DFT results

[LAK on r2SCAN geometries] amorphous ternary oxide containing indium and zinc in a mole ratio of 1 to 2, Zn atom (bonded to 4 O; 2.54 Å from the defect) at interstitial H (charge -1; as a hydroxyl; nearest metals Zn at 2.5 Å, Zn at 2.5 Å, Zn at 2.6 Å, Zn at 2.6 Å and In at 2.7 Å) (remark: such values missed their lab check; a learned potential made the glass; it may ionize in a larger cell; metals trap two of the electrons, and in HSE06 such forms are almost never as stable as charge +1): ⁶⁷Zn quadrupole coupling C_Q (eQV_zz/h) = -18.0 MHz
[r2SCAN+rVV10] 4H-SiC(0001) surface with each topmost Si atom terminated by one H atom, etch step (*C)3SiF + HF(g) + H2O(g) → (*C)2SiF2 + *CH + H2O(g) (HF breaking the Si-C back bond, with H2O as the proton's relay), simulation box with 0.98 nm² in-plane area (remark: on the hexagonally stacked one of this polytype's two terraces; the saddle covers only part of the step): zero-point energy correction to the barrier relative to the adsorbed reactant = -0.06 eV, transition-state ZPVE relative to that of the separated reactants = 0.09 eV
[detailed balance with unit sticking on rev-vdW-DF2] MoI3 adsorbed on the Mo/N-terminated (001) surface of β-Mo2N (remark: this method missed its lab check on binding energies; some starts fell apart, so it may be short-lived): log10 k_des (s⁻¹) at 200 °C = -41.8, log10 k_des (s⁻¹) at 300 °C = -31.4, log10 k_des (s⁻¹) at 400 °C = -24.1
[optB88-vdW//r2SCAN+rVV10] bare molybdenum(110), reaction Mo(C6H6)2 → C12H11Mo* + H* (by C-H scission) at a full inhibitor layer of (dimethylamino)trimethylsilane (bound by SiMe3(NMe2) → SiC5H14N* + ½ H2; 2.0 per nm²), 1.54 nm² of surface per supercell (remark: not checked against measurements; a structure isn't fully relaxed; an unconfirmed saddle; the inhibitors move aside, over an unknown barrier): saddle-point energy relative to the isolated reactants = 0.54 eV, shift of the transition-state energy by the inhibitor, inhibited less uninhibited surface, each at its best site = 3.16 eV
[harmonic transition-state theory on optB88-vdW//rev-vdW-DF2] the reaction CH2CHCHCCHCH* → CHCHCCHCH* + CH2* on Cu(111) (remark: the same calculation in rev-vdW-DF2 missed its lab check on barriers; the saddle has no imaginary mode on a rigid slab): log₁₀ of the forward rate constant k_f (s⁻¹) at 200 °C = -3.0, log₁₀ of the forward rate constant k_f (s⁻¹) at 300 °C = -0.2, log₁₀ of the forward rate constant k_f (s⁻¹) at 400 °C = 1.8, log10 k_b (s⁻¹ per site, unit coverages) at 300 °C = 11.0
[r2SCAN + dilute-defect thermodynamics] TaSi2 (P6222), interstitial Ta (remark: not checked against measurements; may not be converged with the cell's size): E_f,eff (low T, stoichiometric composition) = 6.97 eV
[PBEsol ΔSCF on r2SCAN+rVV10 geometries] bare, unpassivated (110) RuAl, Cl atom (bonded to Al, and to Ru of the surface; one of 2 alike) of intact adsorbed AlMeCl2, θ = 1.00 nm⁻² (remark: not checked against measurements; at best metastable, as a reacted form is lower): core-level Cl 2p3/2 binding-energy shift (relative to Cl bonded to Al in gaseous AlMeCl2, after adding the adsorbate-free surface's work function) = -2.29 eV
[B2GP-PLYP-D3(BJ)//ωB97X-D3(BJ)] dissociative electron ionisation of an isolated ReI3 molecule into ReI2⁺, atomic iodine and 2 outgoing electrons (remark: not checked against measurements): 0 K thermochemical threshold energy = 10.59 eV